Calculated properties

Task: estimate the rev-vdW-DF2 result for an ordered monolayer of the carboxylic acid C7HF5O2 (R-COOH → RCOO* + ½ H2, R = pentafluorophenyl) on bare Cu(100) (2.63 molecules per nm², 1 per cell).
Answer: number of adsorbate–surface bonds averaged over the molecules 3 per molecule and average O–Cu bond length (molecule–surface) 2.08 angstrom